Task: estimate the r²SCAN result for an Al4IrCaSi2(103) slab (P4/mmm, #123).
Answer: surface energy per unit area 1.16 J/m²

Task: estimate the r²SCAN result for a NiNb4Si(101) slab (P4/mcc, #124) (non-spin-polarized).
Answer: surface energy per unit area 2.58 J/m²

Task: estimate the r2SCAN+rVV10 result for a TcMg2Sc3(001) slab (Cmmm, #65).
Answer: surface energy per unit area 1.04 J/m²

Task: estimate the r2SCAN+rVV10 result for a SnTl2Se5(110) slab (I4/mcm, #140).
Answer: surface energy per unit area 0.31 J/m²

Q: What does r2SCAN+rVV10 give for an Al9Ni2Mg3(011) slab (Immm, #71) (non-spin-polarized)?
A: The surface energy per unit area is 1.10 J/m².

Q: What does r²SCAN give for the (112) surface of Ta4AlGe (I422)?
A: The surface energy per unit area is 2.30 J/m².

Q: What does r²SCAN give for the (100) surface of ScZr4N4 (I4/m)?
A: The surface energy per unit area is 1.96 J/m².

Q: What does r2SCAN+rVV10 give for an IrAsTe(210) slab (P2_13, #198) (remark: may be polar)?
A: The surface energy per unit area is 1.72 J/m².

Q: What does r²SCAN give for an Al2ZnGeN4(230) slab (Pmn2_1, #31)?
A: The surface energy per unit area is 2.12 J/m².

Task: estimate the r2SCAN+rVV10 result for an AlK3Cs6Sb4(0001) slab (P6_3/mmc, #194) (remark: may be polar).
Answer: surface energy per unit area 0.38 J/m²

Task: estimate the r²SCAN result for an ordered Sc4.5Al1.5N(001) slab (P4/mmm, #123).
Answer: surface energy per unit area 1.28 J/m²

Q: What does r2SCAN+rVV10 give for an In2C3N6(02-21) slab (R-3c, #167)?
A: The surface energy per unit area is 0.76 J/m².

Q: What does r²SCAN give for a RhScO3(10-2) slab (P2_1/c, #14)?
A: The surface energy per unit area is 1.99 J/m².

Task: estimate the r²SCAN result for the (01-18) surface of Ba3LaO4 (R-3m).
Answer: surface energy per unit area 0.44 J/m²

Q: What does r²SCAN give for an In2Ti6O(401) slab (C2/m, #12)?
A: The surface energy per unit area is 1.63 J/m².

Task: estimate the r²SCAN result for a Hg2CuBS4(102) slab (I-4, #82).
Answer: surface energy per unit area 0.29 J/m²

Task: estimate the r2SCAN+rVV10 result for a C6O2N4F6(001) slab (P2_1/c, #14).
Answer: surface energy per unit area 0.16 J/m²

Task: estimate the r2SCAN+rVV10 result for a SnZnAg2Te3S(110) slab (Cm, #8) (remark: perhaps lowered by a distortion).
Answer: surface energy per unit area 0.43 J/m²

Q: What does r²SCAN give for a GaSi3C3N(010) slab (Pm, #6)?
A: The surface energy per unit area is 2.69 J/m².

Q: What does r²SCAN give for a MnCa2Si2O7(001) slab (P-42_1m, #113)?
A: The surface energy per unit area is 1.15 J/m².

Task: estimate the r2SCAN+U result for a scandium vanadate(111) slab (Cmcm, #63).
Answer: surface energy per unit area 0.85 J/m²

Q: What does r²SCAN give for the (021) surface of Sc2Pd5Ge3 (Cmc21)?
A: The surface energy per unit area is 1.39 J/m².

Q: What does r²SCAN give for the (011) surface of Co2CuGe2 (Pmma)?
A: The surface energy per unit area is 1.53 J/m².

Task: estimate the r²SCAN result for a Fe13Re3(101) slab (Amm2, #38).
Answer: surface energy per unit area 2.93 J/m²

Task: estimate the r²SCAN result for an InBeLa3S7(10-12) slab (P6_3, #173) (remark: may be polar).
Answer: surface energy per unit area 0.57 J/m²

Q: What does r²SCAN give for a Ga2TcHf2(221) slab (P4/mbm, #127)?
A: The surface energy per unit area is 2.23 J/m².

Q: What does r²SCAN give for a Tl3Pu2(110) slab (I4/mmm, #139)?
A: The surface energy per unit area is 0.61 J/m².

Q: What does r2SCAN+U give for the (010) surface of InVO4 (Cmcm)?
A: The surface energy per unit area is 0.87 J/m².

Q: What does r2SCAN+rVV10 give for the (1-11) surface of Cs8Cu16IrV7Se32 (P1)?
A: The surface energy per unit area is 0.22 J/m².

Task: estimate the r²SCAN result for a BaHfB2O6(01-18) slab (R-3c, #167).
Answer: surface energy per unit area 0.81 J/m²

Task: estimate the r²SCAN result for a Mn6Si2B(21-30) slab (P-62m, #189).
Answer: surface energy per unit area 2.07 J/m²

Q: What does r2SCAN+rVV10 give for the (010) surface of Sc2BiTe (Pbcm)?
A: The surface energy per unit area is 0.92 J/m².